{"compound": "zinc-blende SnGe(110)", "system": "11.0 Å film, hydrogen-capped", "method": "PBE", "calculated band gap [eV]": 0.29}
{"compound": "MnZn intermetallic", "space_group": "Pm-3m", "system": "(110) slab, 8.5 Å film", "method": "WC", "remark": "not the ground state", "calculated band gap [eV]": 0.00}
{"compound": "Ge", "space_group": "P63/mmc", "system": "(0001) surface, 12.0 Å film", "method": "PBEsol", "calculated band gap [eV]": 0.00}
{"compound": "CsCdIBr₂", "space_group": "P4/mmm", "method": "HSE06", "calculated band gap [eV]": 1.29}